Simulation summary

crystal & symmetry & case & method & remark & result \\
\hline
Al3NPAs & P3m1 & at 8 GPa & r²SCAN & - & atomic volume 16 Å^3/atom \\
TiCu2Sr2Se5 & C2/m & - & PBEsol & - & E_f -1.2 eV per atom \\
Nb4SnC2P & P-6m2 & - & r²SCAN & - & theoretical density 7.649 g/cm³; nearest-neighbor distance averaged over all atoms 2.350 angstrom; lattice constant a 3.282 angstrom; lattice constant c 12.69 angstrom; mean Sn-site bond distance (CN = 6) 2.996 angstrom \\
In2MgSiO6 & R-3 & - & PBEsol & - & E_f -2.2 eV per atom \\
Pd2Fe2Cr & Fmmm & - & PBEsol & doubtful & atomic volume 12 Å^3/atom \\
BiAsSe3 & R3m & at 2 GPa & r²SCAN+D3(BJ) & - & theoretical minimum direct band gap 0.431 eV \\
IrPtSi2 & Pmn21 & - & PBEsol & - & lowest zone-center optical phonon frequency (negative if imaginary) 65.13 cm^-1; λe-ph 0.313; electronic mean free path at room temperature 9.530 nm \\
Rh6Mg2C & Fm-3m & - & PBEsol & without LO-TO splitting & maximum zone-center phonon frequency (no LO-TO splitting) 601 cm^-1 \\